First-principles data

- Ge dangling bond (backed by two Si and one Ge) with N in place of the Ge near the interface of SiO2 on relaxed Si0.5Ge0.5(001), z = 1.4 Å into Si0.5Ge0.5, with z = 0 at interface 1: HSE06 (remark: one site in one model) net spin moment (charge state +1) 1 μB, length of the N atom's shortest bond, to Si (charge state +1) 1.689 Å, intrinsic atomic orbital (IAO) charge of the N atom (charge state +1) -1.00 e, largest Hirshfeld spin of one atom, on Ge (charge state +1) 0.53 μB
- C on Si's site with added F near the interface of nitrided SiO2 on the polar faces of 4H-SiC, 3.2 Å into the 4H-SiC from interface 1, the Si face, (0001), of 4H-SiC against nitrided SiO2: HSE06 (remark: one site in one model) net spin moment (charge state -1) 0.00 μB
- complex of a Ga vacancy and 3 added H near the a-SiO2/a-InGaZnO4 interface, d_int = 2.6 Å (in a-InGaZnO4, from interface #1): HSE06 (remark: one site in one model; the passivant doesn't stay bonded at the defect) net spin moment (charge state +6) 2 μB, largest Hirshfeld spin of one atom, on O (charge state +6) 0.83 μB
- an In vacancy near the interface of Al2O3 on In-terminated InP(001), 3.5 Å into the InP from interface 1, the upper cation-terminated (001) face of InP against Al2O3, at a site bonded to 4 P: HSE06 (remark: one site in one model; the defect moves or rebonds away from this site) net spin moment (charge state +1) 0.00 μB, shortest distance across the vacancy, P-P (charge state +1) 2.26 Å
- V_S carrying 2 extra H atoms near the amorphous Al2O3/single-layer MoS2 interface, 1.5 Å from interface 1, on the MoS2 monolayer side: HSE06+D3(BJ) (remark: one site in one model) net spin moment (charge state +1) 1 μB, largest Hirshfeld spin of one atom, on Mo (charge state +1) 0.73 μB
- extra hydrogen atom in an interstitial position near the boundary between Al2O3 (amorphous) and In2O3(001) (bixbyite), z = 0.6 Å into a-Al2O3 (z = 0 at interface 2), nearest bonded atoms 1 O at q = +1 and 2 Al at q = -1: HSE06 (remark: one site in one model) net spin moment (charge state 0) 1 μB, intrinsic atomic orbital (IAO) charge of the H atom (charge state 0) 0.05 e, largest Hirshfeld spin of one atom, on H (charge state 0) 0.57 μB
- O_i near the m-HfO2(001)/a-SiO2 interface, 5.1 Å into the monoclinic HfO2 from interface 2, bonded to 3 Hf + 1 O at charge +2, bonded to 3 Hf at charge -2: HSE06 (remark: one site in one model; the defect moves or rebonds away from this site) net spin moment (charge state -1) 1 μB, length of the O atom's shortest bond, to Hf (charge state -1) 2.048 Å, intrinsic atomic orbital (IAO) charge of the O atom (charge state -1) -0.74 e, largest Hirshfeld spin of one atom, on O (charge state -1) 0.51 μB
- N on O's site near the interface of Al2O3 on GaN(0001), 4.7 Å into the amorphous Al2O3 from interface 1, the Ga face, (0001), of GaN against Al2O3, at a site bonded to 3 Al: HSE06 (remark: one site in one model) net spin moment (charge state -1) 0.00 μB, length of the N atom's shortest bond, to Al (charge state -1) 1.820 Å, intrinsic atomic orbital (IAO) charge of the N atom (charge state -1) -1.12 e
- oxygen vacancy with an added chlorine atom near the interface of SiO2 deposited on the polar faces of GaN, GaN(0001)/a-SiO2, Ga face, interface 1, distance 0.7 Å into a-SiO2: HSE06 (remark: one site in one model) net spin moment (charge state 0) 1 μB, length of the Cl atom's shortest bond, to Si (charge state 0) 2.142 Å, intrinsic atomic orbital (IAO) charge of the Cl atom (charge state 0) -0.10 e, largest Hirshfeld spin of one atom, on Ga (charge state 0) 0.53 μB
- silicon vacancy (V_Si) in the vicinity of the Si(001)-HfO2 interface, 4.6 Å into the Si from interface 2, the lower (001) face of Si against HfO2, at a site bonded to 4 Si: HSE06 (remark: one site in one model) net spin moment (charge state +1) 1 μB, shortest distance across the vacancy, Si-Si (charge state +1) 2.73 Å, largest Hirshfeld spin of one atom, on Si (charge state +1) 0.42 μB
- interstitial O near the interface of HfO2 on GaN(0001), 4.4 Å into the amorphous HfO2 from interface 2, the N face, (000-1), of GaN against HfO2, bonded to 3 Hf + 1 O at charge 0, bonded to 4 Hf at charge -2: HSE06 (remark: one site in one model) net spin moment (charge state -1) 1 μB, length of the O atom's shortest bond, to Hf (charge state -1) 2.044 Å, intrinsic atomic orbital (IAO) charge of the O atom (charge state -1) -0.64 e, largest Hirshfeld spin of one atom, on O (charge state -1) 0.58 μB
- (V_O + H) complex near the interface of an amorphous Al2O3 layer on SnO(001), z = 2.7 Å into SnO, with z = 0 at interface 1: HSE06+D3(BJ) (remark: one site in one model; the passivant doesn't stay bonded at the defect) net spin moment (charge state +1) 0.00 μB, length of the H atom's shortest bond, to O (charge state +1) 0.968 Å, intrinsic atomic orbital (IAO) charge of the H atom (charge state +1) 0.39 e
- Si vacancy near the SiO2/Si0.75Ge0.25(110) interface (Si0.75Ge0.25 strained to Si), 0.8 Å deep in Si0.75Ge0.25 from interface 2, site coordinated by 1 O and 3 Si: HSE06 (remark: one site in one model) net spin moment (charge state 0) 0.00 μB, shortest distance across the vacancy, O-Si (charge state 0) 1.63 Å
- (Al_WV_Se) pair in suspended monolayer 2H-WSe2: HSE06 (remark: such sites, shapes and spins missed their lab check) net spin moment (charge +1) 0.0 μB, distance from the Al atom to its nearest neighbour, Se (charge +1) 2.41 Å, Bader charge of the Al atom (charge +1) 2.20 e, net spin moment (charge 0) 1 μB, distance from the Al atom to its nearest neighbour, Se (charge 0) 2.42 Å, Bader charge of the Al atom (charge 0) 2.22 e
- one B atom on suspended h-BN monolayer with 6 O atoms substituted at the rim of a four-atom vacancy made of one N and its three neighbours, position: landing site: HSE06-D3(BJ) on r²SCAN+rVV10 geometries (remark: bonds of the sheet break open) net spin moment 1 μB, theoretical gap between the filled and empty levels at Γ (in a periodic sheet of 68 atoms) 2.70 eV
- interstitial indium near the interface between amorphous HfO2 and the underlying amorphous In3GaZn2O8, 1.0 Å into the amorphous HfO2 from interface 1, bonded to 4 O at charge +3, bonded to 1 In + 3 O at charge +1: HSE06 (remark: one site in one model) net spin moment (charge state +1) 0.00 μB, length of the In atom's shortest bond, to O (charge state +1) 2.081 Å, intrinsic atomic orbital (IAO) charge of the In atom (charge state +1) 0.62 e